DFT results

an O vacancy near the interface of nitrided SiO2 on the polar faces of 4H-SiC, 5.4 Å into the amorphous SiO2 from interface 2, the C face, (000-1), of 4H-SiC against nitrided SiO2, at a site bonded to 2 Si | DFT (r2SCAN) (remark: one site in one model; a metastable level in HSE06; a lower state of another sort isn't counted; the same calculation in HSE06 missed its lab check) | trap energy ET − EV for the +1/0 transition, with EV of 4H-SiC: 0.02 eV